crystal & space group & case & method & remark & result & measured \\
\hline
W$_{3}$MoSe$_{8}$ & P-6m2, no. 187 & [11-20] axis strained uniaxially by +2% & r2SCAN+rVV10 & - & hole mass (harmonic mean over directions) 0.846 m_e & - \\
cobalt(II) selenide & P6$_{3}$/mmc, no. 194 & - & DFT-LDA & - & density of states within about 0.2 eV of the Fermi level 0.938 states/eV per atom; mean Fermi velocity 3.602 10⁵ m/s & - \\
Fe$_{5}$Ni & C2/m, no. 12 & - & GGA-PBEsol & - & volume 11.1 Å³/atom & - \\
Ga$_{4}$SeS$_{3}$ & Pm, no. 6 & - & GGA-PBEsol & - & energy of formation -0.56 eV/atom & - \\
Co$_{5}$Pd & R32, no. 155 & [1-100] axis strained uniaxially by -1% & SCAN & - & net moment 1.56 μB/atom & - \\
Ag$_{5}$Ge$_{2}$ & R-3m, no. 166 & - & MACE-MPA-0 (machine-learned potential) & - & lowest optical phonon at the zone centre (negative if imaginary) 50.08 cm⁻¹ & - \\
CsRbSnF$_{6}$ & P3m1, no. 156 & biaxially strained by -1% in the (10-10) plane & GGA-PBEsol & - & energy relative to the unstrained cell 0.847 meV/atom; mean in-plane stress, positive in tension -0.417 GPa & - \\
SnReS$_{2}$Se$_{2}$ & P2/m, no. 10 & - & rev-vdW-DF2 & - & density of states within about 0.2 eV of the Fermi level 0.583 states/eV per atom & - \\
AuCu$_{2}$Sn & P-6m2, no. 187 & - & GGA-PBEsol & - & density of states within about 0.2 eV of the Fermi level 0.425 states/eV per atom; mean Fermi velocity 9.539 10⁵ m/s & - \\
magnesium titanate & P4mm, no. 99 & - & r²SCAN & doubtful & mean electron mass 1.02 m_e & - \\
ZrTi$_{3}$O$_{8}$ & P-4m2, no. 115 & - & r²SCAN & doubtful & hole mass (harmonic mean over directions) 2.232 m_e & - \\
cubic tungsten trioxide & - & - & PET-OMat-S (machine-learned potential) & - & bulk modulus 220 GPa & WO3 (P21/c): bulk modulus = 27 GPa \\